[r2SCAN+rVV10] 2×2 adatom structure of clean Ge(111), reaction SbH3(g) → SbH2* + H* (dissociative adsorption; SbH2 goes to the Ge adatom and H to the Ge rest atom) at an adatom and the nearest rest atom (bare Ge and bare Ge), lateral cell area of 1.66 nm²: interatomic distance of the newly created Sb-Ge bond in the reaction product = 2.67 Å, interatomic distance of the newly created H-Ge bond in the reaction product = 1.54 Å